Task: estimate the DFT (r2SCAN) result for a (101̄1)-oriented surface of CCr₂N (P6₃/mmc).
Answer: work function 4.94 eV

Task: estimate the r²SCAN+U result for CaMgO₄V₂ (R3̄m).
Answer: energy of formation -2.62 eV per atom

Task: estimate the r²SCAN+rVV10 result for Ag₁₅Ga₁₀P₁₃ (P3) (non-spin-polarized).
Answer: energy of formation -0.23 eV per atom

Task: estimate the PBEsol+DMFT at 600 K with a fixed double counting, paramagnetic result for L12-ordered Fe₃Pt.
Answer: paramagnet's gap by DMFT 0.0 eV, largest instantaneous local moment along one axis by DMFT 2.63 μB and paramagnet's largest lasting local moment along one axis by DMFT 2.24 μB

Task: estimate the DFT (r2SCAN) result for a (202̄3)-oriented surface of Be₂GeLa₂Si (P6̄m2).
Answer: surface energy 1.27 J/m²

Q: What does r²SCAN+U give for CoMn₂O₅ (Cmcm)?
A: The density is 4.87 g/cm³, the energy above competing phases is 235 meV/atom and the states at Fermi level is 0.35 per eV per atom.

Q: What does DFT (r2SCAN) give for YMgTiN3 (Pnma)?
A: The volume is 13.5 Å³ per atom.

Q: What does DFT (r2SCAN) give for BaIn₂O₆Ru (Pnma)?
A: The volume is 13.7 Å³ per atom.

Q: What does r²SCAN+rVV10 give for antifluorite dicalcium silicide?
A: The bulk modulus is 40 GPa.

Task: estimate the r²SCAN+rVV10 result for ordered Sb₂Se₂.₅S₀.₅ (P2₁/m).
Answer: volume 27.5 Å³ per atom

Task: estimate the r²SCAN+rVV10 result for NO₅P (P2₁2₁2₁).
Answer: net moment 0.00 μB per atom

Q: What does DFT (r2SCAN) give for In3Ge2 (P-3m1)?
A: The density is 6.05 g/cm³, the cohesive energy is 2.92 eV/atom and the states at Fermi level is 0.28 per eV per atom.

Q: What does DFT (r2SCAN) give for IrReTi₂ (Cmcm)?
A: The net moment is 0.00 μB per atom.

Q: What does r²SCAN+U give for MnO₆Y₃ (P1̄)?
A: The density is 5.29 g/cm³ and the energy above competing phases is 36 meV/atom.

Q: What does r²SCAN+rVV10 give for CsPbVSe4 (P-1)?
A: The net moment is 0.00 μB per atom.

Q: What does DFT (r2SCAN) give for Hf₃Te (C2/m)?
A: The bulk modulus is 29 GPa.